We ran r2SCAN molecular dynamics on a primary knock-on tellurium atom in Sb2Te3 (antimony telluride) (tetradymite structure, bonded to 6 Sb, 140-atom cell at 0 K, at r2SCAN+rVV10's lattice, kicked about 3° off [10-10], 36° from pointing at a bonded neighbour, on a line that passes 1.9 Å from the Sb atom 2.6 Å ahead, one trajectory after a recoil of 10.9 eV) and found that its total number of atoms left in interstitial, off-lattice or antisite positions is 1, its number of same-species replacements is 0.00 and its final displacement of the primary knock-on atom is 0.1 Å.